Simulation summary

InAl$_2$Sb$_3$ (space group P3m1), point defect $\mathrm{V_{Al}}^{0}$ (site 2 of 2), supercell of 24 atoms by DFT-PBE -> calculated widest gap near the Fermi level 0.385 eV, calculated gap between filled and empty levels 0.000 eV
Ge$_3$Si$_7$ (space group P1) by DFT-r2SCAN (remark: doubtful: the k-points may have missed a band edge, or a crossing of bands) -> calculated widest gap near the Fermi level 0.793 eV, calculated gap between filled and empty levels 0.793 eV [experimental value: Si0.7Ge0.3 (alloy, amorphous): optical gap 1.55 eV (film, hydrogenated (a-Si1-xGex:H), glow discharge)]
galena (lead sulfide) (space group Fm$\bar{3}$m) by DFT-PBE -> calculated widest gap near the Fermi level 0.297 eV, calculated gap between filled and empty levels 0.297 eV [experimental value: band gap 0.42 eV (NaCl type)]
SnSi$_5$N$_8$ (space group Pm) by GFN1-xTB (tight binding) -> calculated widest gap near the Fermi level 1.634 eV, calculated gap between filled and empty levels 1.634 eV
InAlN2 (space group I-42d), neutral Al-on-In antisite, 32-atom cell by PBE0 -> calculated widest gap near the Fermi level 3.357 eV, calculated gap between filled and empty levels 3.357 eV [experimental value: Al0.5In0.5N (alloy, wurtzite, P63mc): optical gap 2.56 eV (film, sputtered on sapphire, degenerate n-type 10^20-10^21 cm-3, Burstein-Moss shifted)]
Hf$_3$ZrO$_8$ (space group P2/m), point defect $\mathrm{V_{O}}^{0}$ (site 4 of 4), supercell of 24 atoms by DFT-PBE -> calculated widest gap near the Fermi level 2.328 eV, calculated gap between filled and empty levels 1.051 eV
spinel CdIn2O4 (space group Fd-3m), neutral O vacancy, 28-atom cell by PBE+D3(BJ) -> calculated widest gap near the Fermi level 0.258 eV, calculated gap between filled and empty levels 0.258 eV
HfSiO4 (space group F-43m), neutral Hf vacancy, 24-atom cell by HSE06@PBE -> calculated widest gap near the Fermi level 3.056 eV, calculated gap between filled and empty levels 2.963 eV, net spin moment of the cell 4 μB, largest spin moment on one atom 0.475 μB [experimental value: undoped HfSiO4 (amorphous): band gap 6.0 eV]
lithium oxychloride (space group Pm$\bar{3}$m), point defect $\mathrm{Te_{Cl}}$, 1 of 8 replaced by DFT-PBE -> calculated widest gap near the Fermi level 3.918 eV, calculated gap between filled and empty levels 0.000 eV
Sn5SiGe6 (space group P31m), neutral Ge vacancy (site 3 of 3), 36-atom cell by B3LYP (remark: doubtful: the step to a band edge, which was taken from another method's bands, may not hold here) -> calculated widest gap near the Fermi level 0.738 eV, calculated gap between filled and empty levels 0.738 eV
Mg$_3$Zn$_2$O$_5$ (space group C2/m), point defect $\mathrm{Ga_{Zn}}$, 1 of 6 replaced by DFT-PBE -> calculated widest gap near the Fermi level 2.287 eV, calculated gap between filled and empty levels 0.000 eV
AlIn$_2$GaO$_6$ (space group P$\bar{6}$m2), point defect $\mathrm{V_{In}}^{0}$, supercell of 40 atoms by DFT-r2SCAN -> calculated widest gap near the Fermi level 1.983 eV, calculated gap between filled and empty levels 0.000 eV